Calculated properties

organosilicate glass (SiCOH) with two methyl groups to three Si (modelled as Si27C18O45H54), reaction Si-O + NH3 → Si-NH2 + H-O of one molecule with one Si-O bond, at one 1.63 Å bond picked as typical, with the attacked Si bonded to 3 O and 1 C, and the leaving O to 2 Si at an angle of 148° to the bond; rev-vdW-DF2 on r2SCAN+rVV10 geometries (remark: barely checked against measurements; the glass is a bond-switching model; probably about 0.2 eV too low, to judge by coupled cluster on molecules); saddle-point energy (isolated molecule + pristine glass taken as zero) 1.74 eV; Ea (from the molecule's lowest state next to the bond) 1.83 eV
clean Cu(111), reaction Hf(NMe2)4 → C8H23HfN4* + H* (by C-H scission; Hf(NMe2)4 = tetrakis(dimethylamido)hafnium) at a full inhibitor layer of pyrrole (bound by pyrrole → C4H4N* + ½ H2; 4.0 per nm²), slab cell with a surface area of 1.48 nm²; optB88-vdW//r2SCAN+rVV10 (remark: not checked against measurements; the inhibitors move aside, over an unknown barrier); transition-state level, with the zero of energy at the separated reactants -0.20 eV; activation barrier relative to the adsorbed state 0.86 eV; ΔE_rxn (separated reactants → adsorbed products) -0.57 eV
amorphous SiO2 with 4.1 OH/nm², reaction O-H* + Ru(EtCp)2 → O-Ru(EtCp)* + EtCpH (Ru(EtCp)2 = bis(ethylcyclopentadienyl)ruthenium) at a full inhibitor layer of butyl(dimethylamino)dimethylsilane (bound by SiMe2(nBu)(NMe2) + H* → SiC6H15* + C2H7N; 2.1 per nm²), slab cell with a surface area of 1.45 nm²; HSE06-D3(BJ)//r2SCAN+rVV10 (remark: not checked against measurements; an unconfirmed saddle; one patch of a glass that a learned potential made; the slab has a lower form); transition-state level, with the zero of energy at the separated reactants 2.15 eV; activation barrier relative to the adsorbed state 2.93 eV
amorphous-phase SrTiO3, reaction Sr-O + H2O → Sr-OH + H-O of one molecule with one Sr-O bond, lowest value found among bonds of this type; rev-vdW-DF2 on r2SCAN+rVV10 geometries (remark: barely checked against measurements; a learned potential made the glass; probably about 0.2 eV too low, to judge by coupled cluster on molecules; the search is unsure in glasses with a metal; the attacked bond doesn't fully break); saddle-point energy (isolated molecule + pristine glass taken as zero) -0.90 eV
amorphous Ta2O5 with 4.7 OH per nm², reaction O-H* + MoO2Cl2 → O-MoOCl2(OH)* at a full inhibitor layer of trimethoxy(propyl)silane (bound by Si(nPr)(OMe)3 + H* → SiC5H13O2* + CH4O; 1.6 per nm²), 1.27 nm² cell; rev-vdW-DF2//r2SCAN+rVV10 (remark: not checked against measurements; one patch of a glass that a learned potential made; the slab has a lower form); transition-state level, with the zero of energy at the separated reactants 0.42 eV; activation barrier relative to the adsorbed state 1.23 eV; shift of the transition-state energy by the inhibitor, inhibited less uninhibited surface, each at its best site 1.85 eV; ΔE_rxn (separated reactants → adsorbed products) -0.85 eV
amorphous Si3N4 film surface with NH2 and NH site densities of 4.3 and 4.3 nm⁻², respectively, reaction [C5HF6O2]* + MoCl5 → Cl* + [C5HF6O2]MoCl4 at a full inhibitor layer of hexafluoroacetylacetone (enol) (bound by Hhfac + NH2* → C5HO2F6* + NH3; 1.7 per nm²), less one molecule per cell,, slab cell with a surface area of 1.16 nm²; r2SCAN+rVV10 (remark: not checked against measurements; a higher saddle may lie on the way; its edge-sharing tetrahedra may be unusually reactive; one patch of a glass that a learned potential made; other bonds change too; the slab has a lower form); transition-state level, with the zero of energy at the separated reactants 0.73 eV; activation barrier relative to the adsorbed state 1.98 eV
amorphous HfO2 with 6.7 OH/nm², reaction [C4H12NSi]* + Ru(tmm)(CO)3 → [C4H12NSi]Ru(tmm)(CO)2* + CO (Ru(tmm)(CO)3 = tricarbonyl(trimethylenemethane)ruthenium) at a full inhibitor layer of bis(dimethylamino)dimethylsilane (bound by SiMe2(NMe2)2 + H* → SiC4H12N* + C2H7N; 1.7 per nm²), less one molecule per cell,, slab cell with a surface area of 1.19 nm²; ωB97M-V//r2SCAN+rVV10 (remark: not checked against measurements; an unconfirmed saddle; one patch of a glass that a learned potential made); transition-state level, with the zero of energy at the separated reactants 1.47 eV; activation barrier relative to the adsorbed state 2.44 eV
bare Mo(110), reaction MoCp2H2 → C10H11Mo* + H* (by C-H scission; MoCp2H2 = bis(cyclopentadienyl)dihydridomolybdenum) at a full inhibitor layer of acetylacetone (enol) (bound by Hacac → C5H7O2* + ½ H2; 3.3 per nm²), less one molecule per cell,, 1.54 nm² cell; r2SCAN+rVV10 (remark: not checked against measurements; the top may be a constrained point on the way into the layer); transition-state level, with the zero of energy at the separated reactants 1.07 eV; activation barrier relative to the adsorbed state 1.90 eV; shift of the transition-state energy by the inhibitor, inhibited less uninhibited surface, each at its best site 4.17 eV
amorphous Al2O3 with 7.2 OH per nm², reaction O-H* + Ru(EtCp)2 → O-Ru(EtCp)* + EtCpH (Ru(EtCp)2 = bis(ethylcyclopentadienyl)ruthenium) at a full inhibitor layer of acetylacetone (enol) (bound by Hacac + OH* → C5H7O2* + H2O; 3.6 per nm²), less one molecule per cell,, 1.11 nm² cell; rev-vdW-DF2//r2SCAN+rVV10 (remark: not checked against measurements; an unconfirmed saddle; one patch of a glass that a learned potential made; the slab has a lower form); transition-state level, with the zero of energy at the separated reactants 2.23 eV; activation barrier relative to the adsorbed state 2.88 eV; shift of the transition-state energy by the inhibitor, inhibited less uninhibited surface, each at its best site 1.29 eV
hydroxylated (-111) surface of monoclinic ZrO2, with 4.5 bridging OH groups per nm², reaction O-H* + SiMe3(NMe2) → O-SiMe3* + HNMe2 (SiMe3(NMe2) = (dimethylamino)trimethylsilane), slab cell with a surface area of 1.33 nm²; rev-vdW-DF2//r2SCAN+rVV10 (remark: r2SCAN+rVV10 missed its lab check on barriers); transition-state level, with the zero of energy at the separated reactants -0.15 eV
amorphous GeS2, reaction Ge-S + H2O → Ge-OH + H-S of one molecule with one Ge-S bond, at one 2.14 Å bond picked for a low transition state and for a low product, with the attacked Ge bonded to 3 S, and the leaving S to 2 Ge at an angle of 100° to the bond; rev-vdW-DF2 on r2SCAN+rVV10 geometries (remark: barely checked against measurements; a learned potential made the glass; probably about 0.2 eV too low, to judge by coupled cluster on molecules; the attacked bond doesn't fully break); saddle-point energy (isolated molecule + pristine glass taken as zero) -0.06 eV; Ea (from the molecule's lowest state next to the bond) 1.15 eV
clean Ru(0001), reaction Ru(PhEt)(Et-chd) → Ru(PhEt)* + Et-chd* (Ru(PhEt)(Et-chd) = (1-ethyl-1,4-cyclohexadiene)(ethylbenzene)ruthenium) at a full inhibitor layer of bis(dimethylamino)dimethylsilane (bound by SiMe2(NMe2)2 → SiC6H17N2* + ½ H2; 1.9 per nm²), less one molecule per cell,, slab cell with a surface area of 1.57 nm²; rev-vdW-DF2//r2SCAN+rVV10 (remark: not checked against measurements); transition-state level, with the zero of energy at the separated reactants -0.37 eV; activation barrier relative to the adsorbed state 0.84 eV; shift of the transition-state energy by the inhibitor, inhibited less uninhibited surface, each at its best site 1.29 eV
Si22C22O33H66 model of organosilicate glass (SiCOH) with a methyl-to-silicon ratio of 1, reaction Si-CH3 + H2O → Si-OH + CH4 of one molecule with one Si-CH3 bond, 3-bond average, typical sites; r2SCAN+rVV10 (remark: barely checked against measurements; the glass is a bond-switching model; probably about 0.2 eV too low, to judge by coupled cluster on molecules); saddle-point energy (isolated molecule + pristine glass taken as zero) 1.78 eV; Ea (from the molecule's lowest state next to the bond) 2.12 eV
bare W(110), reaction Hf(OiPr)4 → C12H27HfO4* + H* (by C-H scission; Hf(OiPr)4 = tetraisopropoxohafnium) at a full inhibitor layer of acetic acid (bound by AcOH → C2H3O2* + ½ H2; 7.4 per nm²), 1.48 nm² cell; optB88-vdW//r2SCAN+rVV10 (remark: not checked against measurements; from a constrained structure, not a true saddle; the inhibitors move aside, over an unknown barrier); transition-state level, with the zero of energy at the separated reactants 3.40 eV; activation barrier relative to the adsorbed state 4.56 eV; shift of the transition-state energy by the inhibitor, inhibited less uninhibited surface, each at its best site 6.27 eV
bare C54-phase TiSi2(001), reaction [C6H6N]* + HfCl4 → Cl* + [C6H6N]HfCl3 at a full inhibitor layer of aniline (bound by aniline → C6H6N* + H*; 4.5 per nm²), slab cell with a surface area of 1.57 nm²; optB88-vdW//r2SCAN+rVV10 (remark: not checked against measurements; from a constrained structure, not a true saddle; the slab has a lower form); transition-state level, with the zero of energy at the separated reactants 1.15 eV; activation barrier relative to the adsorbed state 1.64 eV
amorphous-phase Y2Si2O7, reaction Si-O + H2O → Si-OH + H-O of one molecule with one Si-O bond, local environment of one typical 1.66 Å bond: 4 O around the attacked Si, 1 Si and 2 Y around the leaving O, whose remaining bonds make 99° and 126° with that bond; PBE0-D3(BJ) on r2SCAN+rVV10 geometries (remark: barely checked against measurements; a learned potential made the glass; other bonds change too; probably about 0.2 eV too low, to judge by coupled cluster on molecules; the search is unsure in glasses with a metal; a higher saddle may lie on the way); saddle-point energy (isolated molecule + pristine glass taken as zero) 1.26 eV
non-crystalline SiC hydrogenated to 42 at.% H (cell formula Si40C44H60), reaction Si-Si + NH3 → Si-NH2 + H-Si of one molecule with one Si-Si bond, one typical scissile bond of 2.21 Å, first coordination shell of the attacked Si: 1 H, 2 C, 1 Si, of the leaving Si: 3 C, 1 Si at 88°, 100° and 115° from the bond; PBE0-D3(BJ) on r2SCAN+rVV10 geometries (remark: barely checked against measurements; the glass is a bond-switching model; other bonds change too; probably about 0.2 eV too low, to judge by coupled cluster on molecules; the attacked bond doesn't fully break); saddle-point energy (isolated molecule + pristine glass taken as zero) 2.91 eV; Ea (from the molecule's lowest state next to the bond) 2.98 eV
SiOCN (amorphous, 11 at% H, model formula Si40O40N18C10H14), reaction Si-O + H2 → Si-H + H-O of one molecule with one Si-O bond, at a single typical bond 1.63 Å long, where the attacked Si has 2 Si–O, 1 Si–N and 1 Si–C bonds and the leaving O has 2 O–Si bonds 126° apart; rev-vdW-DF2 on r2SCAN+rVV10 geometries (remark: barely checked against measurements; the glass is a bond-switching model; probably about 0.2 eV too low, to judge by coupled cluster on molecules; the attacked bond doesn't fully break); saddle-point energy (isolated molecule + pristine glass taken as zero) 2.75 eV; Ea (from the molecule's lowest state next to the bond) 2.88 eV
amorphous InGaZnO4 with 6.9 OH/nm², reaction HfCl4 → HfCl3* + Cl*, slab cell with a surface area of 1.16 nm²; r2SCAN+rVV10 (remark: this method missed its lab check on barriers; a lower path may exist; an unconfirmed saddle; one patch of a glass that a learned potential made; other bonds change too; the slab has a lower form); transition-state level, with the zero of energy at the separated reactants -1.85 eV
amorphous-phase TiO2, reaction Ti-O + H2 → Ti-H + H-O of one molecule with one Ti-O bond, one representative bond, d(Ti–O) = 1.92 Å, forming ∠Ti–O–Ti = 97° and 155°, attacked Ti bound to 6 O, leaving O to 3 Ti; r2SCAN on r2SCAN+rVV10 geometries (remark: barely checked against measurements; a learned potential made the glass; other bonds change too; probably about 0.2 eV too low, to judge by coupled cluster on molecules; the search is unsure in glasses with a metal; reducing the cations instead may be far more favourable; the attacked bond doesn't fully break); saddle-point energy (isolated molecule + pristine glass taken as zero) 2.20 eV; Ea (from the molecule's lowest state next to the bond) 1.39 eV
clean Co(0001), reaction Mo(C6H6)2 → C12H11Mo* + H* (by C-H scission), slab cell with a surface area of 0.84 nm²; r2SCAN+rVV10 (remark: this method missed its lab check on barriers; a higher saddle may lie on the way; a structure isn't fully relaxed; crowded by its periodic images); transition-state level, with the zero of energy at the separated reactants -1.42 eV
amorphous-phase LaAlO3, reaction La-O + H2O → La-OH + H-O of one molecule with one La-O bond, lowest value found among bonds of this type; PBE0-D3(BJ) on r2SCAN+rVV10 geometries (remark: barely checked against measurements; a learned potential made the glass; probably about 0.2 eV too low, to judge by coupled cluster on molecules; the search is unsure in glasses with a metal; the molecule may have easier ways to react; the attacked bond doesn't fully break); saddle-point energy (isolated molecule + pristine glass taken as zero) -0.88 eV
amorphous SiO2 (OH/Si = 1/6, modeled as Si36O75H6), reaction Si-O + HF → Si-F + H-O of one molecule with one Si-O bond, for one 1.64 Å Si–O bond chosen for its low-energy transition state, attacked Si coordinated by 4 O, leaving O by 2 Si, Si–O–Si angle 120°; r2SCAN+rVV10 (remark: barely checked against measurements; the glass is a bond-switching model; probably about 0.2 eV too low, to judge by coupled cluster on molecules; counted from a lower form of the glass); saddle-point energy (isolated molecule + pristine glass taken as zero) 0.49 eV
clean β2(2×4) reconstruction of GaAs(001), reaction AsH3(g) → AsH2* + H* (dissociative adsorption) at the two atoms of one dimer (bare As and bare As), topmost dimer, cell area 2.55 nm²; RPBE//r2SCAN+rVV10 (remark: r2SCAN+rVV10 missed its lab check on barriers; a higher saddle may lie on the way); ΔE‡ measured from the infinitely separated reactants 1.88 eV; ΔE‡_rev 0.38 eV
Mo native oxide, modeled as a-MoO3 with 4.1 OH/nm², reaction Ru(dmbd)(CO)3 → Ru(dmbd)(CO)2* + CO (Ru(dmbd)(CO)3 = tricarbonyl(2,3-dimethylbutadiene)ruthenium), slab cell with a surface area of 1.46 nm²; HSE06-D3(BJ)//r2SCAN+rVV10 (remark: r2SCAN+rVV10 missed its lab check on barriers; an approximate top, which may be no true saddle; its electronic state is in doubt; one patch of a glass that a learned potential made); transition-state level, with the zero of energy at the separated reactants 0.28 eV
amorphous Si42C10O64 cell representing H-free SiOC with 9 at.% C, reaction Si-C + HF → Si-F + H-C of one molecule with one Si-C bond, at one 1.98 Å bond picked for a low product, with the attacked Si bonded to 3 O and 1 C, and the leaving C to 4 Si at angles of 108°, 108° and 120° to the bond; r2SCAN on r2SCAN+rVV10 geometries (remark: barely checked against measurements; the glass is a bond-switching model; probably about 0.2 eV too low, to judge by coupled cluster on molecules); saddle-point energy (isolated molecule + pristine glass taken as zero) 1.57 eV; Ea (from the molecule's lowest state next to the bond) 2.05 eV